Compound	Symmetry	Theory	Formation energy [eV per atom]
vacancy-ordered double perovskite Cs2TeBr6	Fm-3m	SCAN	-1.40